| Crystal | Space group | Functional | Remark | Result |
|---|---|---|---|---|
| AlScCO | P-3m1 | r²SCAN+rVV10, under hydrostatic pressure | - | bulk modulus from hydrostatic compression 186 GPa |
| NaBiB2O6 | R-3 | r²SCAN | - | K_0 67 GPa |
| VTa2B4C | P63/mmc | r²SCAN | the magnetic order is undecided | net spin moment 0.0 μB per atom |
| iron tantalum chloride (FeTaCl7) | P42/mmc | r²SCAN+rVV10 | - | ΔH_f -1.4 eV/atom |
| Cu2CdHfSe4 | I-42m | r²SCAN | - | rigidity modulus 16 GPa; modulus of elasticity 44 GPa |
| Cs2TaSbO6 | Imma | r²SCAN | - | cell volume per atom 16 Å³/atom |
| Gd2Au3Bi3 | Imm2 | r²SCAN | - | maximum atomic magnetic moment μ_max 7.06 Bohr magnetons; magnetisation μ_0M 0.00 T; abs((N_↑ − N_↓)/(N_↑ + N_↓)) at E_F 0.0 %; energetic preference for ferromagnetism over the lowest-lying alternative ordering -7 meV per magnetic atom |
| thorium nitride chloride | P4/nmm | r²SCAN+rVV10 | - | ΔH_f -2.5 eV/atom |
| potassium nickel fluoride (K4Ni3F11) | Cmmm | r²SCAN+U | - | net spin moment 0.0 μB per atom |
| calcium chloride iodide | P-3m1 | r²SCAN | - | cell volume per atom 35 Å³/atom |
| ordered Hf0.25Ti0.75Ni | Pm | r²SCAN | - | density 8.16 g/cm3; E_hull (compound itself excluded from the hull) 13 meV/atom; E_coh 5.29 eV/atom; D(E_F) 0.57 per eV per atom |
| aluminum titanium tantalum oxide (AlTiTaO6) | P42nm | r²SCAN+U | - | density 6.29 g/cm3; E_hull (compound itself excluded from the hull) 21 meV/atom |